Computed values

- amorphous indium gallium zinc oxide with an atomic ratio of In:Ga:Zn = 3:2:1, O atom (bonded to 1 In and 2 Ga; to 2 In and 2 Ga without the defect; 2.54 Å from the defect) at an O vacancy (charge +2; the missing O was bonded to 1 In, 1 Ga and 2 Zn; nearest metals In at 2.2 Å, Zn at 2.3 Å, Ga at 2.5 Å, Zn at 2.6 Å and In at 3.6 Å): r2SCAN (remark: such values missed their lab check; a learned potential made the glass; includes a lasting rearrangement of the glass) ¹⁷O quadrupolar coupling constant C_Q 6.19 MHz, electric field gradient asymmetry parameter 0.12
- gaseous MoSF4, name: tetrafluorosulfidomolybdenum: binary-encounter-Bethe (BEB) theory on G0W0 levels//ωB97X-D3(BJ) (remark: not checked against measurements) electron-impact ionisation rate coefficient for Maxwellian electrons at kT = 2 eV 8.4e-17 m³/s, electron-impact ionisation rate coefficient for Maxwellian electrons at kT = 3 eV 1e-15 m³/s, electron-impact ionisation rate coefficient for Maxwellian electrons at kT = 5 eV 9.2e-15 m³/s, electron-impact ionisation rate coefficient for Maxwellian electrons at kT = 10 eV 6.1e-14 m³/s